Computed values

Within RPBE, an isolated Mn adatom on Al(110) (remark: the same calculation in r2SCAN+rVV10 missed its lab check on barriers; the adatom is metastable, as it's lower once it enters or rearranges the surface) is found to have an adatom migration barrier for hopping in the most favorable direction of 0.557 eV, an adatom migration barrier for hopping in the second most favourable direction of 1.235 eV and a surface exchange barrier of 0.380 eV.
Within DFT-PBEsol, a single Co adatom on one layer of pseudomorphic Ir on Cu(111) (remark: not checked against measurements; probably depends on the cell's size; the added element's arrangement is assumed) is found to have an adatom migration barrier for hopping in the most favorable direction of 0.328 eV.
an isolated Mn adatom on Os(0001) was studied in DFT-PBEsol (remark: the same calculation in r2SCAN+rVV10 missed its lab check on barriers), where its adatom migration barrier for hopping in the most favorable direction equals 0.260 eV.
Within RPBE, a lone Al ad-atom directly on ZrN(100), with no layer in between (remark: the same calculation in r2SCAN+rVV10 missed its lab check on barriers; the program warned about an electronic state) is found to have an adatom migration barrier for hopping in the most favorable direction of 1.044 eV.
Within RPBE, a single Rh adatom on Rh(111) with a quarter monolayer of S (remark: not checked against measurements; the added element's arrangement is assumed) is found to have an adatom migration barrier for hopping in the most favorable direction of 0.532 eV.
Within r2SCAN+rVV10, an isolated Au atom adsorbed on graphene at +3% biaxial strain (remark: this method missed its lab check on barriers) is found to have an adatom migration barrier for hopping in the most favorable direction of 0.033 eV.
Within RPBE, a single Re adatom on Zn(0001) (remark: the same calculation in r2SCAN+rVV10 missed its lab check on barriers; functionals disagree on its spin) is found to have an adatom migration barrier for hopping in the most favorable direction of 1.063 eV.
Within DFT-PBEsol, Ti adatom (single, isolated) on monolayer h-BN (remark: the same calculation in r2SCAN+rVV10 missed its lab check on barriers) is found to have an adatom migration barrier for hopping in the most favorable direction of 0.280 eV.
Within r2SCAN+rVV10, a single Ag atom adsorbed on monolayer 1T-PtS2 (remark: this method missed its lab check on barriers; may depend on the cell and k-mesh) is found to have an adatom migration barrier for hopping in the most favorable direction of 0.216 eV.
a single adatom of Co on Ru(0001) with one quarter of its top-layer sites taken by Ag was studied in DFT-PBEsol (remark: not checked against measurements; the added element's arrangement is assumed), where its adatom migration barrier for hopping in the most favorable direction equals 1.219 eV.
Within r2SCAN+rVV10, an isolated Sn adatom on Zr(0001) (remark: this method missed its lab check on barriers; the slab's magnetism may be an artefact) is found to have an adatom migration barrier for hopping in the most favorable direction of 0.128 eV.
an isolated Ta adatom on Mg(0001) was studied in DFT-PBEsol (remark: the same calculation in r2SCAN+rVV10 missed its lab check on barriers), where its adatom migration barrier for hopping in the most favorable direction equals 0.057 eV and its surface exchange barrier equals 0.064 eV.
Within DFT-PBEsol, a single Mn adatom supported on a MoTe2 monolayer sheet (remark: the same calculation in r2SCAN+rVV10 missed its lab check on barriers; a closer site of lower spin may have been missed) is found to have an adatom migration barrier for hopping in the most favorable direction of 0.324 eV.
one Cu adatom on strained Pt(111) (εxx = εyy = +1.5%) was studied in RPBE (remark: not checked against measurements), where its adatom migration barrier for hopping in the most favorable direction equals 0.172 eV.
Within r2SCAN+rVV10, isolated Cu_ad on H:Ge(100)-(2×1) (one Ge–H bond per dimer atom) (remark: this method missed its lab check on barriers; a lower route may have been missed; the adatom is metastable, as it's lower once it enters or rearranges the surface; it may sink or react before it hops) is found to have an adatom migration barrier for hopping in the most favorable direction of 0.501 eV and an adatom migration barrier for hopping in the second most favourable direction of 0.658 eV.
a single Bi adatom on Pd(111) was studied in r2SCAN+rVV10 (remark: this method missed its lab check on barriers; the slab's magnetism may be an artefact), where its adatom migration barrier for hopping in the most favorable direction equals 0.119 eV.
Within rev-vdW-DF2, a lone Ga ad-atom directly on InP(110), with no layer in between (remark: the same calculation in r2SCAN+rVV10 missed its lab check on barriers) is found to have an adatom migration barrier for hopping in the most favorable direction of 0.164 eV and an adatom migration barrier for hopping in the second most favourable direction of 0.420 eV.
a single Co adatom on Co(0001) with a quarter monolayer of Cl was studied in RPBE (remark: not checked against measurements; the adatom is only metastable, as it can enter the surface; a lower route may have been missed; the adatom is metastable, as it's lower once it enters or rearranges the surface; it may sink or react before it hops; the added element's arrangement is assumed), where its adatom migration barrier for hopping in the most favorable direction equals 0.533 eV.
a single Zn adatom on TiN(111), with a full layer of O in the places of the next N was studied in RPBE (remark: the same calculation in r2SCAN+rVV10 missed its lab check on barriers; the search for paths was incomplete; an idealized termination), where its adatom migration barrier for hopping in the most favorable direction equals 0.001 eV.
a single Ru adatom on bare rutile TiO2(110) was studied in HSE06//r2SCAN+rVV10 (remark: the same calculation in r2SCAN+rVV10 missed its lab check on barriers; the adatom is metastable, as it's lower once it enters or rearranges the surface; assumes that the spin changes freely along the path; depends on the slab's thickness), where its adatom migration barrier for hopping in the most favorable direction equals 0.169 eV.
a single Pt adatom on θ-TaN(0001), with a full layer of NH in the places of the next N was studied in rev-vdW-DF2 (remark: the same calculation in r2SCAN+rVV10 missed its lab check on barriers; an idealized termination), where its adatom migration barrier for hopping in the most favorable direction equals 0.219 eV.
isolated Zn_ad on Cl:Si(100)-(2×1) (one Si–Cl bond per dimer atom) was studied in r2SCAN+rVV10 (remark: this method missed its lab check on barriers; it may desorb before it hops), where its adatom migration barrier for hopping in the most favorable direction equals 0.587 eV.
Within DFT-PBEsol, one cobalt adatom on a 1×1 commensurate molybdenum overlayer two atomic layers thick on Ta(110) (remark: not checked against measurements; the added element's arrangement is assumed) is found to have an adatom migration barrier for hopping in the most favorable direction of 0.466 eV.
an isolated Ta adatom on W(211) was studied in DFT-PBEsol (remark: the same calculation in r2SCAN+rVV10 missed its lab check on barriers), where its adatom migration barrier for hopping in the most favorable direction equals 0.705 eV, its adatom migration barrier for hopping in the second most favourable direction equals 3.274 eV and its surface exchange barrier equals 1.981 eV.
Within DFT-PBEsol, a single Ag adatom on monolayer 1T-SnS2 (remark: the same calculation in r2SCAN+rVV10 missed its lab check on barriers) is found to have an adatom migration barrier for hopping in the most favorable direction of 0.329 eV.
a single Mg adatom supported on a WSe2 monolayer sheet was studied in rev-vdW-DF2 (remark: the same calculation in r2SCAN+rVV10 missed its lab check on barriers), where its adatom migration barrier for hopping in the most favorable direction equals 0.027 eV.
a single Bi adatom supported on a MoSe2 monolayer sheet was studied in rev-vdW-DF2 (remark: the same calculation in r2SCAN+rVV10 missed its lab check on barriers; a closer site of lower spin may have been missed), where its adatom migration barrier for hopping in the most favorable direction equals 0.041 eV.
a single Hf adatom on bare AlN(10-10) was studied in DFT-PBEsol (remark: the same calculation in r2SCAN+rVV10 missed its lab check on barriers; the adatom is metastable, as it's lower once it enters or rearranges the surface), where its adatom migration barrier for hopping in the most favorable direction equals 1.267 eV and its adatom migration barrier for hopping in the second most favourable direction equals 3.520 eV.
Within r2SCAN+rVV10, an isolated Ta adatom on Mo(100) (remark: this method missed its lab check on barriers; the slab's magnetism may be an artefact) is found to have an adatom migration barrier for hopping in the most favorable direction of 1.202 eV and a surface exchange barrier of 1.520 eV.
Within RPBE, a single N adatom on bare NiSi(010), in the setting Pnma, whose b is the shortest axis (remark: the same calculation in r2SCAN+rVV10 missed its lab check on barriers; probably depends on the cell's size; the thin slab distorts; the surface is metastable, as it has a lower form) is found to have an adatom migration barrier for hopping in the most favorable direction of 1.591 eV and an adatom migration barrier for hopping in the second most favourable direction of 1.787 eV.
one Ir adatom on strained Ag(111) (εxx = εyy = +3%) was studied in RPBE (remark: not checked against measurements; the search for paths was incomplete; a saddle lies slightly off the traced path; functionals disagree on its spin), where its adatom migration barrier for hopping in the most favorable direction equals 0.079 eV and its surface exchange barrier equals 0.153 eV.
an isolated Os adatom on Ir(100) was studied in RPBE (remark: the same calculation in r2SCAN+rVV10 missed its lab check on barriers), where its adatom migration barrier for hopping in the most favorable direction equals 1.291 eV and its surface exchange barrier equals 0.494 eV.